Task: estimate the r2SCAN result for Bi2Rh2Sr (100) (space group P4/nmm).
Answer: work function 3.73 eV

Q: What does r2SCAN give for the (331) surface of D03 Fe3Co (space group Fm-3m)?
A: The work function is 4.41 eV.

Q: What does r2SCAN give for W3Mg2O8 (10-10) (space group P63mc)?
A: The work function is 4.66 eV.

Task: estimate the r2SCAN result for Rh8Ni3 (401) (space group C2/m).
Answer: work function 4.95 eV